First-principles data

crystal  space group  system  method  result
MgZnGeO₄  Imma  -  DFT (PBEsol)  lattice parameter a 5.874 Å; cell parameter along the b axis 5.889 Å; c 8.543 Å
WSTe  P6₃mc  -  PBE+D3(BJ)  lattice parameter a 3.314 Å; c 12.81 Å; density 9.363 g cm⁻³; mean NN distance 2.520 Å; average interlayer spacing 6.405 Å
InLiO  P4/mmm  under -1.5% of biaxial strain in the (001) plane (on the ordered crystal's own axes)  DFT (PBEsol)  lattice parameter a 2.938 Å; c 4.472 Å
Ni₃O₄  Fd-3m  -  DFT (PBE)  lattice parameter a 8.135 Å; density 5.925 g cm⁻³; mean NN distance 1.921 Å; mean bond length at the Ni site for 4-fold coordination 1.938 Å